Computed values

substitutional CH on the S site in freestanding single-layer 1T-ZrS2; HSE06 (remark: not checked against measurements); formation energy when neutral (from graphite, H2 gas and α-S): 4.18 eV